Q: What does r2SCAN give for Bi2Ca2O7 (C2/m)?
A: The formation energy is -1.7 eV per atom.

Task: estimate the PET-MAD-S 1.6 (machine-learned potential) result for TaVO5 (P-1).
Answer: lowest optical phonon at the zone centre (negative if imaginary) 56.51 cm⁻¹